DFT results

lithium mercury aluminum sulfide Li2HgAl2S5 (C222_1) by hybrid DFT (HSE06) -> theoretical minimum direct band gap 3.41 eV
platinum vanadium oxide PtVO4 (I4_1md) by DFT (r2SCAN) -> total magnetic moment per atom 0.00 μB per atom
ThAl4C4 (P4/n) by DFT (r2SCAN) -> enthalpy of formation -0.34 eV/atom
Hf2GeSi3 (C2) by DFT (r2SCAN) -> rigidity modulus 104 GPa, Young's modulus (Y) 249 GPa
scandium iridium molybdenum oxide ScIrMo6O16 (Immm) by r²SCAN+U (remark: the magnetic order is undecided) -> maximum local magnetic moment 1.27 μB, magnetisation μ0M 0.42 T, magnitude of the spin polarization at the Fermi level 100 %
Mg2Zn intermetallic (P-3), (0001) surface by the study of adsorption in HSE06 (starting from r²SCAN's structures) (remark: on one of two sides that nearly tie) -> HSE06 adsorption energy of OH -1.37 eV, HSE06 adsorption energy difference E_ads(Cl) − E_ads(OH) -0.30 eV
Ni9Al8Si8 (F-43m), neutral Ni vacancy by DFT (r2SCAN) -> change in total supercell magnetisation on introducing a vacancy 0.00 μB
Ta6In3C4 (R3m) by DFT (r2SCAN) -> incompressibility 168 GPa
MgS2O7 (Pa-3) by DFT (r2SCAN) -> clamped-ion permittivity ε∞ computed with the r2SCAN functional 2.23
Ge5N8Sr2 (Pmn2_1) by DFT (PBEsol) -> mass density 5.17 g/cm3
CdMg3Se3Te (Cm) by r²SCAN+rVV10 -> total magnetic moment per atom 0.00 μB per atom
BaSrTe2 (P4/mmm), (113) surface by r²SCAN+rVV10 -> surface energy γ 0.56 J/m^2
AlAs17Si14V16 (Cmm2) by DFT (r2SCAN) -> mass density 6.04 g/cm3, energy above the lowest-energy combination of other phases 71 meV atom⁻¹, E_coh per atom 4.44 eV/atom, electronic density of states at the Fermi level N(EF) 0.16 per eV per atom
kyanite (Al2O5Si) (P-1), Cl interstitial defect by the study of a defect (r²SCAN, against HSE06's band edges) -> E_f(defect) at EF = (EV + EC)/2 for the most favorable chemical potentials 8.62 eV, formation energy of interstitial Cl at mid-gap, referenced to elemental Cl 7.42 eV
potassium cadmium telluride K2Cd3Te4 (Pm) by r²SCAN+rVV10 -> rigidity modulus 9 GPa, Young's modulus (Y) 24 GPa
gold titanium nitride Au2Ti4N3 (R-3m), ISPIN = 1 by DFT (r2SCAN) -> atomic volume 12.1 Å³/atom
lanthanum iron silicide LaFe3Si2 (P6_3/mmc) by DFT (r2SCAN) -> atomic volume 16.3 Å³/atom
LiSr5GdMg5O12 (P21/m) by DFT (r2SCAN) (remark: the magnetic order is undecided) -> maximum local magnetic moment 6.87 μB, magnetisation μ0M 0.26 T, energy gain of the FM state over the most stable alternative spin configuration 0.0 meV per magnetic atom
titanium nitride Ti4N3 (Cmmm) by DFT (r2SCAN) -> incompressibility 240 GPa
Rh3In3Sn (P21/m), (001) surface, slab: large by DFT (r2SCAN) -> ΔE_H* (r2SCAN) -0.36 eV, ΔE_S* (r2SCAN) -0.84 eV, difference in adsorption energies (H minus S) at the r²SCAN level 0.48 eV
AgGeInS4 (I-4), (211) surface by DFT (r2SCAN) -> surface energy γ 0.43 J/m^2
PSe2SiZr2 (P-4m2) by DFT (r2SCAN) -> incompressibility 45 GPa
Cs3SbSe3 (P2_13) by r²SCAN+rVV10 -> mass density 4.28 g/cm3, energy above the lowest-energy combination of other phases -78 meV atom⁻¹, E_coh per atom 3.04 eV/atom
As4Cu8Li2Mg2S13 (I222), (011) surface by DFT (r2SCAN) -> surface energy γ 0.45 J/m^2